| compound | symmetry | functional | remark | formation energy [eV/atom] |
|---|---|---|---|---|
| Nb5As6 | P6_3/mcm | LAK | doubtful: it includes the strain energy of another functional's geometry | -0.38 |